DFT results

cyclo[CCCH(O)CHCHCH] adsorbed on Ir(211) | r²SCAN+rVV10//rev-vdW-DF2 (remark: the same calculation in rev-vdW-DF2 missed its lab check) | formation energy relative to H$_2$O(g), CH$_4$(g) and H$_2$(g) 6.56 eV
gas-phase reaction BHBr2 → BBr + HBr | transition-state theory on ωB97M-V with Lindemann falloff (remark: this method missed its lab check on main-group rates) | lg(k/s⁻¹) at 300 °C in 100 Pa of N$_2$ -19.0
a-InGaZnO (In:Ga:Zn = 1:3:2), Ga atom (neighbours O at 1.88, 1.88, 1.95 and 2.02 Å; H at 1.71 Å; nearest metal In at 3.01 Å; 1.71 Å from the defect) at an O vacancy holding one H (charge +1; as H on metal; the missing O was bonded to 1 In and 2 Ga; nearest metals Ga at 1.8 Å, In at 2.1 Å, Ga at 2.8 Å, Ga at 3.2 Å and Ga at 3.2 Å) | r²SCAN ΔSCF (remark: not checked against measurements; a learned potential made the glass; without the cell's charged background, about 0.2 eV higher per unit of positive charge) | Ga 2p binding energy relative to the average for gallium in the defect-free film 0.03 eV
isolated neutral Ga–Tl atom pair, lowest electronic state found, head-on collision, by centre-of-mass energy | scalar-relativistic ωB97M-V (remark: not checked against measurements) | distance of closest approach r$_0$ at E = 300 eV 0.924 Å | distance of closest approach r$_0$ at E = 1000 eV 0.681 Å | distance of closest approach r$_0$ at E = 3000 eV 0.502 Å
Hacac on Ru(10$\bar{1}$1), Hacac: acetylacetone (enol) | rev-vdW-DF2 | minimum adsorbate–surface C–Ru distance 2.13 Å | minimum adsorbate–surface O–Ru distance 2.04 Å | maximum C-C bond length within the adsorbate 1.51 Å | longest carbon-oxygen bond length in the adsorbate 1.44 Å
4H-carborundum, magnesium-on-silicon substitution (Mg$_\text{Si}$), on the quasi-cubic site of Si, net spin 1 μB at charge -1 and 0 μB at charge -2 | DD-r²SCAN | E(-/2-) - E$_{VBM}$ 1.31 eV | E$_{CBM}$ - E(-/2-) 2.19 eV
MoSi2 (space group I4/mmm), free-standing 0.82 nm diameter [110] nanowire, 18 atoms per repeat, as Mo6Si12, 300 K, current along the wire | PBEsol on rescaled r²SCAN geometries (remark: not checked against measurements; functionals differ widely on its moments; its moments gain little, and may vanish with more k-points) | conductance in the ballistic limit 5.91 G₀ | Sharvin conductance per unit cross section G$_{Sh}$/A 0.866 ×10¹⁵ S/m² | area-normalized ballistic conductance relative to bulk 7.12 | conductivity ratio σ/σ$_{bulk}$ assuming equal, constant relaxation times 4.94
Mo(111) surface reaction H* + AlF* → HF* + Al* | harmonic transition-state theory on optB88-vdW//rev-vdW-DF2 (remark: the same calculation in rev-vdW-DF2 missed its lab check on barriers) | common logarithm of the rate constant of the forward reaction in s⁻¹ per site, at 200 °C and unit coverages -9.4 | common logarithm of the rate constant of the forward reaction in s⁻¹ per site, at 300 °C and unit coverages -5.4 | common logarithm of the rate constant of the forward reaction in s⁻¹ per site, at 400 °C and unit coverages -2.6 | common logarithm of the rate constant of the back reaction in s⁻¹ per site, at 300 °C and unit coverages 10.0